Calculations on Cs substituting for Rb (site 2 of 3) in Rb3CuO2 (space group P21/c) (1 in 12) with PBEsol yield a ΔE_sub of -0.03 eV.

Calculations on Sn substituting for Al (4-fold site) in ScAl3C3 (space group P63/mmc) (1 in 24) with PET-MAD-S 1.6+D3(BJ) (machine-learned potential) yield a ΔE_sub of 2.19 eV.